DFT results

When Ga$_4$Sn (C2/m) is calculated with BLYP, the ΔH$_f$ is 0.07 eV/atom.
We ran TM on ordered Zr$_{0.5}$Hf$_{0.5}$Ru (P4/mmm) and found that its ΔH$_f$ is -0.74 eV/atom.
When InBNAs (R3m) is calculated with WC (remark: doubtful: it includes the strain energy of another functional's geometry), the ΔH$_f$ is -0.12 eV/atom.
When ZrRh2Pd (P4/mmm) is calculated with PET-OMAD-S (machine-learned potential), the ΔH$_f$ is -0.74 eV/atom.